## palladium (Pd) in Fm-3m, no. 225, (111) facet, thickness t = 11.4 Å
PBEsol results
remark: doubtful: it includes the strain energy of another functional's geometry
surface energy: 1.72 J/m2
experiment: Pd (fcc, Fm-3m): mean surface energy = 2.1 J/m²

## cadmium germanium phosphide chalcopyrite (110) surface, thickness t = 4.0 Å
PBE results
ionization energy: 5.62 eV

## Si2As2O in Cmc21
PBEsol results
theoretical band gap: 0.99 eV

## Pd3Pt3SiGe2 in Pm, no. 6
PBEsol results
density: 13.46 g/cm³
mean distance to the nearest neighbour: 2.466 Å
lattice constant a: 6.493 Å
lattice constant b: 3.575 Å
lattice constant c: 6.566 Å
β of the conventional cell: 119.3 °